Formula & Space group & Case & Theory & Remark & Result \\
\hline
NiSi & Pnma & (111) surface, outer planes as cut: Ni/Si/Si/Ni at depths of 0.0/0.1/0.2/0.3 Å, axes: 5.2 × 3.4 × 5.6 Å & r2SCAN+rVV10//rev-vdW-DF2 & not checked against measurements & surface energy σ 2.3 J/m2 \\
a free-standing (100) film of 4 cation layers cut from rock salt (Fm-3m) MgO & - & bare & PBEsol on r2SCAN+rVV10 geometries & not checked against measurements & surface energy σ (mean of both faces) 1.0 J/m2; energy relative to the bulk rock salt (Fm-3m) phase 273.3 meV per cation; absolute difference in E_vac between the top and bottom surfaces 0.00 eV \\
free-standing (111)-cut slab of CaF₂-type CeO₂ (Fm-3m) containing 4 cation planes & - & bare & r2SCAN on r2SCAN+rVV10 geometries & not checked against measurements & surface energy σ (mean of both faces) 0.8 J/m2; energy relative to the bulk cubic (fluorite, Fm-3m) phase 335.5 meV per cation; absolute difference in E_vac between the top and bottom surfaces 0.00 eV \\
free-standing (1̄01) slab of monoclinic (P21/c) Hf₀.₅Zr₀.₅O₂ with 8 cation layers & - & Hf and Zr in alternate planes, with 1 NH3 taken up on each face per 35 Å² cell & PBEsol on r2SCAN+rVV10 geometries & not checked against measurements & surface energy σ (mean of both faces, relative to the crystal and free NH3 at 0 K) 0.9 J/m2; energy measured from the monoclinic (P21/c) bulk and a reservoir of free NH₃ at 0 K 248.2 meV per cation; ΔE per adsorbed NH₃ with respect to the clean film (negative when adsorption is favored) -1.082 eV \\
free-standing α-PbO₂-type (Pbcn) TiO₂(110) slab with 2 cation layers & - & indexed on a 4.5 × 5.5 × 4.9 Å cell, bare & r2SCAN on r2SCAN+rVV10 geometries & not checked against measurements & surface energy σ (mean of both faces) 1.0 J/m2; absolute difference in E_vac between the top and bottom surfaces 0.00 eV \\
wurtzite AlN (112̄0) slab model (space group P63mc, 12 cation layers, no substrate) & - & bare & r2SCAN+rVV10 & not checked against measurements & surface energy σ (mean of both faces) 2.7 J/m2; formation energy E_f with respect to bulk wurtzite (P63mc) 381.0 meV per cation; absolute difference in E_vac between the top and bottom surfaces 0.00 eV \\
CoSi₂(100) surface & Fm3̄m & outer planes as cut: Si2/Co/Si2/Co at depths of 0.0/1.3/2.7/4.0 Å & r2SCAN+rVV10//rev-vdW-DF2 & not checked against measurements & surface energy σ (at mid-range chemical potentials) 2.3 J/m2 \\
a free-standing (-101) film of 8 cation layers cut from monoclinic (P21/c) ZrO2 & - & at +3% biaxial strain, bare & r2SCAN on r2SCAN+rVV10 geometries & not checked against measurements & surface energy σ (mean of both faces, relative to the equally strained crystal) 1.3 J/m2; energy relative to the unstrained bulk monoclinic (P21/c) phase 444.7 meV per cation; relative energy of the identically strained bulk counterpart (unstrained monoclinic P21/c bulk taken as zero) 63.7 meV per cation; absolute difference in E_vac between the top and bottom surfaces 0.00 eV \\